- Cl on O's site in amorphous In-Zn oxide (In:Zn = 2:1), mean over sites: HSE06 (relaxed in HSE06) (remark: a learned potential made the glass; not checked against measurements; the sites that gave a value needn't be typical; some of the neutral vacancies are shallow in r2SCAN, and may ionise in a larger cell) Fermi level, counted upwards from the conduction band minimum, at which the ion takes two electrons and parts into a neutral O vacancy and a distant ion (charge +1) 0.80 eV
- InGaZnO4 (amorphous, quench rate = 3 K/ps), O atom (bonded to 3 Ga; 2.52 Å from the defect) at an O vacancy with one H 4.4 Å away (charge +1; as H on metal; the missing O was bonded to 2 Ga and 1 Zn; the metals nearest to the vacant site are Ga at 1.8 Å, Ga at 2.0 Å, Zn at 2.7 Å, Zn at 2.9 Å and Zn at 3.2 Å): HSE06 on r2SCAN geometries (remark: such values missed their lab check; a learned potential made the glass) quadrupole coupling C_Q of ¹⁷O 5.18 MHz
- amorphous 2:1:3 indium-gallium-zinc oxide, Zn atom (with a share of the trapped electrons; neighbours O at 1.98, 2.02 and 2.11 Å; nearest metal In at 2.62 Å; 1.27 Å from the defect) at an O vacancy (charge 0; the missing O was bonded to 2 In and 1 Zn; nearest metals Zn at 1.3 Å, In at 2.1 Å, In at 2.2 Å, Ga at 2.9 Å and Ga at 3.0 Å): r²SCAN (remark: such values missed their lab check; a learned potential made the glass) quadrupole coupling C_Q of ⁶⁷Zn 19.2 MHz, field-gradient asymmetry η 0.68
- an adatom of Au on free-standing monolayer WSe2 (2H) under 4% biaxial tension: dielectric-dependent range-separated hybrid r2SCAN (remark: a charge is only barely stable; such values missed their lab check) transition level above valence band (0/-1) 1.89 eV, transition level below conduction band (0/-1) 0.07 eV, transition level relative to the vacuum level (0/-1) -3.96 eV